DFT results

[RPBE on r2SCAN geometries] SiO2, recoiling Si atom, α-quartz structure, bonded to 4 O, 180-atom cell at 0 K, kicked about 3° off [10-10], 50° from pointing at a bonded neighbour, on a line that passes 1.0 Å from the O atom 4.0 Å ahead, one trajectory after a recoil of 35.7 eV (remark: not checked against measurements): stored energy of the relaxed damage = 6.49 eV
[r2SCAN+rVV10//rev-vdW-DF2] reaction Ni(iPr-dad)2* + O* → Ni(CH3CH(CH3)NCHCHNC(CH3)CH3)(iPr-dad)* + OH* on Ni(111), iPr-dad: 1,4-diisopropyl-1,4-diazabutadiene (remark: the same calculation in rev-vdW-DF2 missed its lab check; its magnetic state may differ from rev-vdW-DF2's): activation energy relative to the separately adsorbed reactants = 0.95 eV
[HSE06-D3(BJ)//r2SCAN+rVV10] fluorinated wurtzite ZnO(10-10), with 11.9 F per nm², ligand transfer F* + SnCl2 → Cl* + SnFCl, which hands Cl to a top Zn atom (originally bonded to 4 F and 1 O), 1.34 nm² cell (remark: not checked against measurements; the surface is metastable, as it has a lower form): energy of the deepest minimum found relative to the separated reactants = -1.94 eV, reaction energy from the most strongly bound state found to the separated products = 1.58 eV
[transition-state theory with Eckart tunneling on ωB97M-V//ωB97X-D3(BJ)] the gas-phase oxidative addition Ru(CH3)Cp(CO) + H2O → RuH(CH3)Cp(OH)(CO) (remark: this method missed its lab check on rates; may be far slower at low pressure): log10 of the fraction of collisions leading to reaction at 100 °C (high-pressure limit) = -11.7, log10 of the fraction of collisions leading to reaction at 200 °C (high-pressure limit) = -10.3, log10 of the fraction of collisions leading to reaction at 300 °C (high-pressure limit) = -9.3, log10 of the fraction of collisions leading to reaction at 400 °C (high-pressure limit) = -8.6
[r2SCAN+rVV10] a 3-atom Sb cluster on monolayer 1T-SnS2, unreacted with the surface (remark: this method missed its lab check): heaped or upright form energy, taken relative to the flat-lying form = 1.01 eV
[r²SCAN] diffusion of the pair of substitutional Cu and a vacancy on Al sites along the Σ5 (310)[001] symmetric tilt grain boundary in L12 Al3Sc (remark: not checked against measurements): segregation energy referenced to the identical defect in bulk Al3Sc (negative values favor segregation) = -1.77 eV
[LAK on r2SCAN geometries] amorphous In-Ga-Zn-O (In:Ga:Zn = 1:4:1), metal with a share of the trapped electrons at an O vacancy (charge 0) (remark: such values missed their lab check; a learned potential made the glass; some sites include a lasting rearrangement of the glass): maximum magnitude of C_Q(⁷¹Ga) over 44 such Ga sites = 36.0 MHz, standard deviation (1σ) of the magnitude of the ⁷¹Ga quadrupolar coupling constant C_Q over 44 sites where that atom is Ga = 6.6 MHz, mean absolute ⁷¹Ga quadrupolar coupling constant C_Q for the 34 GaO_3 sites = 23.8 MHz, mean absolute ⁷¹Ga quadrupolar coupling constant C_Q for the 10 GaO_4 sites = 15.4 MHz
[ωB97M-V/SMD//B3LYP-D4 with 12 explicit outer waters] [Ge(C2H4O2)(OH)3]⁻(aq), trigonal bipyramidal, singlet, ligand bound by 2 alcohol O; ligand, in any protonation state: ethylene glycol: total outer-water charge (IAO) = -0.42 e